DFT results

Calculations on an Ag-on-Mg substitution in BaMgBiF (P4/nmm) (substituted fraction x = 1/8) with SCAN+rVV10 (remark: doubtful) yield a net spin moment of the cell of 1 μB.
Calculations on a neutral Mg vacancy (site 2 of 2) in Mg3Zn4O7 (C2) (28-atom cell) with r²SCAN yield a net spin moment of the cell of 2 μB and a largest spin moment on one atom of 0.404 μB.
Calculations on a Hf-on-Al substitution (site 2 of 2) in SrAl4O7 (C2/c) (substituted fraction x = 1/8) with r²SCAN yield a net spin moment of the cell of 1 μB and a largest spin moment on one atom of 0.112 μB.
With r2SCAN+D3(BJ)-ATM, we obtain for a vanadium-on-Mg substitution in pseudobrookite MgTi2O5 (substituted fraction x = 1/6) a net spin moment of the cell of 3 μB.
Calculations on a neutral Ar interstitial defect in MnNiSe2 (P-3m1) (36 atoms per supercell) with r²SCAN (remark: doubtful: the cells may be in different spin or electronic states, so their differences needn't come from the stated change) yield a net spin moment of the cell of 34.64 μB.
With r2SCAN+rVV10, we obtain for In substituting for Mg (4-fold site) in Mg2Zn4S5Te (P3) (1 in 6) a net spin moment of the cell of 1 μB and a largest spin moment on one atom of 0.252 μB.
Calculations on a Ru-on-Mg substitution in MgVO3 (Cmcm) (substituted fraction x = 1/6) with GGA-PBEsol yield a net spin moment of the cell of 6 μB and a largest spin moment on one atom of 0.824 μB.
Calculations on a Pt-on-Ni substitution in PdCo2NiGe2 (P3m1) (substituted fraction x = 1/6) with BLYP (remark: doubtful) yield a net spin moment of the cell of 1.186 μB.
With optB86b-vdW, we obtain for a Zn-on-Cr substitution in NaCaCrH6 (F-43m) (substituted fraction x = 1/4) a net spin moment of the cell of 10 μB and a largest spin moment on one atom of 2.776 μB.
Calculations on neutral Sc on the Tl site in Na2ScTlCl6 (R3) (40 atoms per supercell) with mBEEF yield a net spin moment of the cell of 2 μB and a largest spin moment on one atom of 0.717 μB.
Calculations on a neutral Se monovacancy (site 2 of 4) in MoVPt2Se8 (P2) (24 atoms per supercell) with r2SCAN+rVV10 yield a net spin moment of the cell of 0.000 μB and a largest spin moment on one atom of 1.204 μB.
Calculations on a neutral Fr monovacancy in FrMnBr3 (P63/mmc) (30 atoms per supercell) with r2SCAN+rVV10 (remark: not the ground state) yield a net spin moment of the cell of 29 μB and a largest spin moment on one atom of 4.487 μB.
Calculations on a Hg-on-In substitution in delafossite AgInO2 (R-3m) (substituted fraction x = 1/7) with LDA (remark: doubtful) yield a net spin moment of the cell of 0.991 μB.
Calculations on Sn substituting for P (site 1 of 2) in Cu3P2O8 (R3) (1 in 4) with TASK (remark: not the ground state) yield a net spin moment of the cell of 3 μB and a largest spin moment on one atom of 0.654 μB.
With GGA-PBEsol, we obtain for a neutral N monovacancy (3-fold site) in SrMg2WN4 (Pmn21) (32 atoms per supercell) a net spin moment of the cell of 1 μB and a largest spin moment on one atom of 0.164 μB.
Calculations on a Bi-on-Cu substitution in orthorhombic CuGeO3 (Pmma) (substituted fraction x = 1/6) with vdW-DF2 (remark: not the ground state; doubtful: the moment doesn't fit the electron count, so bands are partly filled on this k-mesh) yield a net spin moment of the cell of 1.665 μB and a largest spin moment on one atom of 0.449 μB.
With TM, we obtain for a neutral Zr monovacancy in ZrFeZn4 (F-43m) (24 atoms per supercell) (remark: doubtful: the cell isn't fully relaxed) a net spin moment of the cell of 4.334 μB and a largest spin moment on one atom of 2.013 μB.
With r2SCAN+rVV10, we obtain for a Fe-on-Ga substitution in α-Ga2O3 (R-3c) (substituted fraction x = 1/16) a net spin moment of the cell of 5 μB and a largest spin moment on one atom of 4.013 μB.
With GGA-PBEsol, we obtain for a Br-on-O substitution (4-fold site) in fergusonite LuNbO4 (C2/c) (substituted fraction x = 1/16) a net spin moment of the cell of 1 μB and a largest spin moment on one atom of 0.308 μB.
With SCAN+rVV10, we obtain for an As-on-O substitution (next to 1 Ga and 1 Ta) in Ba4GaTaO8 (Cmmm) (substituted fraction x = 1/24) a net spin moment of the cell of 1 μB and a largest spin moment on one atom of 0.340 μB.
Calculations on a Sb-on-Te substitution (site 3 of 4) in MgCd5S2Te4 (P3m1) (substituted fraction x = 1/12) with LDA (remark: doubtful: the moment doesn't fit the electron count, so bands are partly filled on this k-mesh) yield a net spin moment of the cell of 0.538 μB and a largest spin moment on one atom of 0.190 μB.
Calculations on a Bi-on-Te substitution in Cs2Mn3Te4 (Ibam) (substituted fraction x = 1/16) with MS-PBEl (remark: not the ground state) yield a net spin moment of the cell of 59 μB and a largest spin moment on one atom of 4.432 μB.
Calculations on a Na-on-Y substitution (site 1 of 2) in C-type Y2O3 (substituted fraction x = 1/16) with SOGGA yield a net spin moment of the cell of 1.999 μB and a largest spin moment on one atom of 0.126 μB.
With r²SCAN, we obtain for a Sb-on-Si substitution in Sr2SiCN4 (C2/m) (substituted fraction x = 1/4) a net spin moment of the cell of 0.999 μB and a largest spin moment on one atom of 0.221 μB.
With r²SCAN, we obtain for a Bi-on-Ta substitution in GdTaO4 (P2/c) (substituted fraction x = 1/4) a net spin moment of the cell of 28 μB and a largest spin moment on one atom of 6.751 μB.
With r²SCAN, we obtain for a Fe-on-S substitution in GaS (R-3m) (substituted fraction x = 1/26) a net spin moment of the cell of 2 μB and a largest spin moment on one atom of 2.599 μB.
With r2SCAN+D3(BJ), we obtain for an Ag-on-Mg substitution (site 2 of 2) in MgSe (Pmmn) (substituted fraction x = 1/24) a net spin moment of the cell of 1 μB and a largest spin moment on one atom of 0.201 μB.
With TM, we obtain for a vanadium-on-W substitution in Ba2WO5 (Pnma) (substituted fraction x = 1/4) a net spin moment of the cell of 1 μB and a largest spin moment on one atom of 0.238 μB.
Calculations on a P-on-S substitution (1-fold site) in BiSbOS2 (P4/nmm) (25% P-doped) with HSE06+D3(BJ) (remark: doubtful) yield a net spin moment of the cell of 1 μB and a largest spin moment on one atom of 0.341 μB.
Calculations on a neutral In vacancy (next to 4 P) in In4GaP4As (I-4m2) (30-atom cell) with GGA-PBEsol (remark: doubtful) yield a net spin moment of the cell of 0.381 μB and a largest spin moment on one atom of 0.067 μB.
With r²SCAN, we obtain for a Se-on-S substitution (site 1 of 4) in Zr2TiVS8 (P-3m1) (substituted fraction x = 1/24) a net spin moment of the cell of 3 μB and a largest spin moment on one atom of 1.350 μB.
With GGA-PBEsol, we obtain for In substituting for Mg (site 2 of 4) in Mg4Cd4Se5Te3 (Pm) (1 in 8) (remark: doubtful) a net spin moment of the cell of 0.251 μB and a largest spin moment on one atom of 0.051 μB.